Computed values

amorphous SiO2 with 4.1 × 10¹⁴ OH groups/cm², reaction O-H* + O-GeBr3* → (O)2GeBr2* + HBr (later ligand exchange; following O-H* + GeBr4 → O-GeBr3* + HBr; the grafted Ge is bonded to one O of the surface), calculated in a cell of 1.45 square nanometers / RPBE//r2SCAN+rVV10 (remark: r2SCAN+rVV10 missed its lab check on barriers; one patch of a glass that a learned potential made) / reaction barrier 1.40 eV / transition-state energy relative to the adsorbed products 0.72 eV